First-principles data

We ran WC on Co3Mn2S2 (R-3m, #166) and found that its magnetization M is 1.04 μB/atom.

We ran GGA-PBE on Fe3Ni5 (Pmm2, #25) (+1% biaxial strain in (001), no Poisson relaxation) and found that its magnetization M is 1.38 μB/atom.

When K2MnNiF8 (P21/c, #14) is calculated with PBE+U, the magnetization M is 0.42 μB/atom.

When Bi2SbNi3O9 (C2/m, #12) is calculated with PBE+U, the magnetization M is 0.34 μB/atom.